* GeC (P63/mmc), -2.4% uniaxial strain parallel to [0001]: vdW-DF2 volume 18 Å3/atom
* Zn6SSe2Te3 (Aem2): hybrid DFT (HSE06) volume 25 Å3/atom
* W3ZrS6Te2 (Imm2), +2% uniaxial strain parallel to [001]: rVV10 volume 22 Å3/atom
* Ta2NbN3 (P-6), -0.75% biaxial strain in the (0001) plane: DFT-PBEsol volume 11 Å3/atom
* TiAl7 (Fm-3m), +1% biaxial strain in the (001) plane: EAM (force field) volume 17 Å3/atom
* RbLiMoO4 (P63): DFT-PBEsol volume 18 Å3/atom
* Fe7Ru (Fm-3m): HSE12s volume 14 Å3/atom
* Li3SbSe4 (I4/mmm): SevenNet-l3i5 (machine-learned potential) volume 21 Å3/atom
* HfIrIn5 (P4/mmm): PET-MAD-S 1.6 (machine-learned potential) volume 22 Å3/atom
* Cr3Zn3O8 (R-3m), spins parallel: MS1 volume 11 Å3/atom
* Ta3Ti2W3 (Immm), -1.6% uniaxial strain parallel to [001]: EAM (force field) volume 17 Å3/atom
* Rh2Pt4In7Sn (Pm), +1.6% uniaxial strain parallel to [100]: DFT-PBEsol volume 21 Å3/atom